Within HSEsol, a (101) film of Hf2Ni2Ga (about 12 Å thick (on the ordered crystal's own axes)) is found to have a density of states within about 0.2 eV of the Fermi level of 0.487 states/eV per atom.
The (10-10) surface of AsTe2 (space group P-3m1) (14.3 Å film) was studied in PET-OMat-S (machine-learned potential), where its surface energy equals 0.18 J/m2.
A N_O center (1-fold site) in PbVO3 (space group P4mm) (N doping level: 16.7%) was studied in hybrid DFT (HSE06), where its net spin moment of the cell equals 0.997 μB and its largest spin moment on one atom equals 0.980 μB.
Within DFT-PBEsol, a (100) slab of Sn5SSe4 (space group C2/m) (d_slab = 6.0 Å) is found to have an electron affinity of 4.28 eV.
ScNi2Sb (space group Fm-3m) was studied in DFT-PBEsol, where its volume equals 14.7 Å³/atom.
Within DFT-PBEsol, a (010) thin film of CaZr5N6 (around 15 Å thick, {110} surface in the parent cubic setting, substitutional C on the outermost N sites) is found to have a mean distance to the nearest neighbour of 2.243 Å, a height between the outermost atoms of 13.17 Å and a distance from a replaced site to the nearest atom of the rest of the film of 2.224 Å.
A neutral C vacancy (next to 1 Ta and 5 Ti) in TaTi3C4 (space group Cmmm) (48-atom cell, from the pure elements) was studied in hybrid DFT (HSE06) (remark: doubtful: it includes the strain energy of another functional's geometry), where its formation energy equals 0.84 eV.
S substituting for Te in stannite Cu2ZnSiTe4 (space group I-42m) (1 in 16) was studied in PET-OMAD-S (machine-learned potential), where its substitution energy equals -0.62 eV.
Within SOGGA, Ta substituting for Hf (site 1 of 2) in Hf4ZnC2Sb (space group P-6m2) (1 in 16) is found to have a density of states within about 0.4 eV of the Fermi level of 0.468 states/eV per atom.
Within hybrid DFT (HSE06), a (001) slab of TiMo (space group Pmmn) (d_slab = 8.9 Å) is found to have a work function of 4.71 eV.
Within LDA+U, TiBrCl (space group Cm) (remark: doubtful: it includes the strain energy of another functional's geometry) is found to have an energy of mixing from TiCl2 and TiBr2 in the R3m structure of 5.265 meV/atom.
An Au_Mg⁰ center in MgAu3Cu (space group C2/c) (simulation box of 30 atoms) was studied in hybrid DFT (HSE06), where its density of states within about 0.4 eV of the Fermi level equals 0.242 states/eV per atom.
Within hybrid DFT (HSE06), HfZr3TiN5 (space group I4mm) is found to have a formation energy of -1.79 eV/atom.
A Bi_Mo center (next to 6 Se) in a sheet of NbMo2Se4Te2 (1 of 6 replaced) was studied in hybrid DFT (HSE06), where its density of states within about 0.4 eV of the Fermi level equals 0.289 states/eV per atom.
Within rVV10, Ru2GeSn (space group P4/mmm) is found to have a density of states within about 0.2 eV of the Fermi level of 0.231 states/eV per atom and a mean Fermi velocity of 5.858 10⁵ m/s.
Within N12, MoWGa4Sb2O16 (space group Immm) (remark: doubtful: it includes the strain energy of another functional's geometry) is found to have an energy of mixing from MoGa2SbO8 and WGa2SbO8 in the Cmmm structure of -0.036 meV/atom.
A (010) slab of Ga5AlP4As2 (space group Cm) (d_slab = 5.8 Å) was studied in optB88-vdW (remark: doubtful: it includes the strain energy of another functional's geometry), where its surface energy equals 0.87 J/m2.
Within hybrid DFT (HSE06), the (101) surface of Li6S2Se (space group I4/mmm) (11.9 Å film) is found to have a theoretical smallest direct gap of 4.346 eV.
A Mo_V center (next to 4 Al and 8 V) in V5Al3 (space group C2/m) (1 of 20 replaced) was studied in DFT-PBEsol, where its substitution energy equals 0.13 eV.
A Ti_Al⁰ center in Ti3Co2Al3 (space group P-62m) (supercell size: 24 atoms, reference: pure elements) was studied in DFT (r2SCAN), where its formation energy equals 1.56 eV.
Within hybrid DFT (HSE06), ZnN2H4Te (space group P2_1) is found to have a theoretical widest gap near the Fermi level of 3.097 eV and a theoretical gap between filled and empty levels of 3.097 eV.
A neutral N vacancy (site 1 of 3) in Ga2AlN3 (space group Cc) (36-atom cell, from the pure elements) was studied in hybrid DFT (HSE06) (remark: doubtful: it includes the strain energy of another functional's geometry), where its formation energy equals 5.34 eV.
A Sn_As center (site 2 of 2) in Be2Si2PAs3 (space group C2) (1 of 24 replaced) was studied in DFT-PBEsol, where its theoretical widest gap near the Fermi level equals 0.507 eV and its theoretical gap between filled and empty levels equals 0.000 eV.
A (100) slab of Ti2TaGe2 (space group P4/mbm) (d_slab = 6.8 Å) was studied in PET-OMAD-S (machine-learned potential), where its surface energy equals 2.40 J/m2.
Co substituting for Mn in CrMn2Si (space group Fm-3m) (1 in 16) was studied in DFT-PBEsol, where its density of states within about 0.4 eV of the Fermi level equals 0.850 states/eV per atom.
A Cl_I center in RbH2SeI (space group Pmma) (Cl doping level: 25%) was studied in DFT (r2SCAN), where its lattice constant b equals 5.077 Å.
Within hybrid DFT (HSE06), a Sn_Bi center in K2ScBiTe4 (space group P2/m) (1 of 4 replaced) is found to have a theoretical widest gap near the Fermi level of 1.267 eV, a theoretical gap between filled and empty levels of 0.209 eV and a largest spin moment on one atom of 0.169 μB.
Y2Au2ZnHg2 (space group Cm) was studied in DFT (r2SCAN), where its formation energy equals -0.61 eV/atom.
A free-standing 2D crystal of GaAlS3 (space group Cmc2_1) (1L) was studied in PBEsol+D3 (remark: doubtful: it includes the strain energy of another functional's geometry), where its formation energy equals -0.98 eV/atom.
A neutral Ge vacancy (site 1 of 6) in Ge8S3Se5 (space group P1) (32-atom cell, from the pure elements) was studied in rVV10, where its formation energy equals 1.73 eV.
Within hybrid DFT (HSE06), a Ta_Mo center in YMoN3 (space group C2/c) (1 of 8 replaced) is found to have a theoretical widest gap near the Fermi level of 1.762 eV, a theoretical gap between filled and empty levels of 1.144 eV, a net spin moment of the cell of 1 μB and a largest spin moment on one atom of 0.602 μB.
A free-standing 2D crystal of CdSn2I6 (space group C2/m) (thickness of 2 layers) was studied in r²SCAN+D3(BJ), where its ionization potential equals 5.82 eV.